Simulation summary

We ran r²SCAN on KSi2P3 [C2/c] and found that its magnetization M is 0.00 μB/atom.